Q: What does r²SCAN give for Zr on Ga's site next to interstitial H in beta-Ga2O3 (C2/m) (charge 0, on the Ga site with 6 O at 1.94 to 2.07 Å) (remark: such values missed their lab check, which had only other elements)?
A: The ΔEB(Ga 2p) relative to the perfect crystal (initial state, mean of 2 atoms 2.3 Å from the defect centre) is -0.09 eV, the initial-state ΔBE(Ga 2p) vs. defect-free crystal (single atom at r = 3.0 Å from defect center) is 0.09 eV, the ΔEB(Ga 2p) relative to the perfect crystal (initial state, mean of 2 atoms 3.5 Å from the defect centre) is -0.14 eV, the initial-state ΔBE(Ga 2p) vs. defect-free crystal (single atom at r = 3.8 Å from defect center) is 0.13 eV, the initial-state ΔBE(Ga 2p) vs. defect-free crystal (single atom at r = 3.9 Å from defect center) is 0.00 eV and the initial-state ΔBE(Ga 2p) vs. defect-free crystal (single atom at r = 4.2 Å from defect center) is -0.16 eV.